DFT results

- AsTeTi (Immm): r2SCAN meta-GGA rigidity modulus 69.8 GPa, elastic modulus 165 GPa, Poisson coefficient 0.18, density ρ 6.83 g/cc, B 86.6 GPa, Ranganathan–Ostoja-Starzewski anisotropy index 0.25
- RuV₃ (Cmcm): r2SCAN meta-GGA rigidity modulus 96.4 GPa, elastic modulus 255 GPa, Poisson coefficient 0.32, density ρ 8.01 g/cc, B 240 GPa, Ranganathan–Ostoja-Starzewski anisotropy index 0.54